Simulation summary

At the r2SCAN level, Cs2Pd3TlS2 (P-3m1) shows a largest atomic moment of 0.23 μB, a magnetisation of 0.00 T, a size of the spin polarisation at Fermi level of 0.0 % and a lead of parallel spins over the best other order of 0.0 meV per magnetic atom. At the r2SCAN level, MnCoRhP (P4/nmm) shows a largest atomic moment of 3.60 μB, a magnetisation of 1.43 T, a size of the spin polarisation at Fermi level of 96 % and a lead of parallel spins over the best other order of 77 meV per magnetic atom. According to r2SCAN, Mn4Ni7Ga4 (P-43m) has a largest atomic moment of 3.63 μB, a magnetisation of 1.14 T, a size of the spin polarisation at Fermi level of 50 % and a lead of parallel spins over the best other order of 28 meV per magnetic atom. At the r²SCAN+rVV10 level, VCl4 (vanadium tetrachloride) (P-43m) shows a largest atomic moment of 0.86 μB, a magnetisation of 0.00 T and a lead of parallel spins over the best other order of -8 meV per magnetic atom.